| Crystal | Case | Method | Result |
|---|---|---|---|
| bare Ir(111) | ordered monolayer of C6H6O (R-OH → RO* + ½ H2, R = phenyl), 5.24 molecules per nm², 2 per cell | rev-vdW-DF2 | mean number of bonds to the surface 1.5 per molecule; mean bond length from the molecule's O to the surface's Ir 2.05 Å; bond length from the molecule's C to the surface's Ir 2.23 Å |
| wurtzite OZn | S–N complex (S_O–N_O), charge +2, C1 symmetry, local vibrational mode: the highest of 4, shared by the defect's S and N | r2SCAN meta-GGA | share of the mode's kinetic energy (on the defect's N) 0.71; share of the mode's kinetic energy (on the defect's S) 0.28; angle of the motion from the c axis (for the defect's N) 88 degrees |